Simulation summary

Rh₂PtSb (space group Immm, #71) by r2SCAN -> plasma frequency 4.77 eV, rms Fermi velocity 3.53 ×10⁵ m/s, resistivity times mean free path 9.40 ×10⁻¹⁶ Ω m², lowest plasma frequency 3.96 eV, highest plasma frequency 5.63 eV, resistivity times mean free path along best axis 7.62 ×10⁻¹⁶ Ω m²
TlTaWO₆ (space group Ima2, #46) by HSE06 -> theoretical band gap 4.68 eV
ZrAuZnSn (space group Pmmm, #47) by r2SCAN -> states at the Fermi level 0.32 per eV per atom
discandium carbide (Sc₂C) (space group R-3m, #166) by r2SCAN -> mean Bader basin volume (Sc) 14.2 Å³, mean Bader basin volume (C) 19.1 Å³
YHf₂Ru₃ (space group P4/mmm, #123) by r2SCAN -> plasma frequency 5.14 eV, rms Fermi velocity 7.85 ×10⁵ m/s, resistivity times mean free path 15.1 ×10⁻¹⁶ Ω m², lowest plasma frequency 4.97 eV, highest plasma frequency 5.22 eV, resistivity times mean free path along best axis 14.9 ×10⁻¹⁶ Ω m²
C₁₃H₁₈BrClO₃ (space group P2₁, #4) by r²SCAN+rVV10 -> electrons per atom (filled shells, C 2p) 2.8, band centre from the valence band top (filled shells, C 2p) -4.11 eV, electrons per atom (filled shells, H 1s) 0.7, band centre from the valence band top (filled shells, H 1s) -4.47 eV, electrons per atom (filled shells, O 2p) 4.5, band centre from the valence band top (filled shells, O 2p) -3.04 eV
LiCu₃HfSe₄ (space group P-43m, #215) by r2SCAN -> formation energy -0.82 eV/atom
NbAu₄Zn₃ (space group P4/mmm, #123) by r2SCAN -> elastic constant (C11) 176 GPa, elastic constant (C12) 133 GPa, elastic constant (C13) 137 GPa, elastic constant (C33) 164 GPa, elastic constant (C44) 61.3 GPa, elastic constant (C66) 48.8 GPa